RPBE gives an N dangling bond (backed by two Si) near the interface of Si3N4 on the polar faces of Al0.25Ga0.75N (4.8 Å into the amorphous Si3N4 from interface 2, the N face, (000-1), of Al0.25Ga0.75N against Si3N4, total charge 0, reaction: N-H + H′2 → N-H′ + HH′) (remark: one path at one site in one model; not checked against measurements) a ΔE_IS relative to a lone neutral passivated DB and H₂ gas of 1.01 eV and an energy of the final state with respect to the neutral passivated site alone and a free H₂ molecule of 1.01 eV.

r2SCAN+rVV10 gives a •N≡Ga3 center near the interface of Al₂O₃ on GaN(0001) (1.0 Å into the GaN from interface 2, the N face, (000-1), of GaN against Al2O3, total charge 0, reaction: N-H + H′2 → N-H′ + HH′) (remark: one path at one site in one model; not checked against measurements) a ΔE_IS relative to a lone neutral passivated DB and H₂ gas of 0.65 eV, a relative energy of the transition structure (zero: neutral passivated defect alone + gaseous H₂) of 3.73 eV and an energy of the final state with respect to the neutral passivated site alone and a free H₂ molecule of 0.65 eV.

r2SCAN+rVV10 predicts that a two-Hf-backed O dangling-bond trap near the amorphous HfO₂/single-layer WSe₂ interface (1.2 Å into the amorphous HfO2 from interface 2, total charge 0, reaction: O-H + H′2 → O-H′ + HH′) (remark: one path at one site in one model; an end point may not be fully relaxed; not checked against measurements) has a ΔE_IS relative to a lone neutral passivated DB and H₂ gas of 0.20 eV and an energy of the final state with respect to the neutral passivated site alone and a free H₂ molecule of 0.20 eV.